Calculated properties

A-type La2O3, vacancy–Hf complex (V_O–Hf_La), in its lowest form at each charge by HSE06 (remark: an unsure charge correction; not checked against measurements) => defect relaxation volume in charge state +3 at EF = E_VBM -2.3 Å^3, relaxation volume in charge state +3 with the Fermi level at the conduction band minimum 0.2 Å^3